Simulation summary

AgKF₂ (space group Fd3̄m) by r²SCAN+rVV10 => ρ 4.74 g/cm3, cohesive energy (E_coh) 3.50 eV atom⁻¹
HgBF₄ (space group Pmm2) by DFT-r2SCAN => ρ 5.24 g/cm3, cohesive energy (E_coh) 4.20 eV atom⁻¹